Computed values

We ran RPBE on rescaled r2SCAN geometries on the interstitial C-C pair in Cu (Fm-3m, #225) (108-atom host supercell, solutes separated by 4.38 Å, no host atom adjacent to both, 6 copper atoms around each carbon) (remark: not checked against measurements; may not be converged with the k-mesh) and found that its pair binding energy (positive when binding is favorable) is 0.009 eV.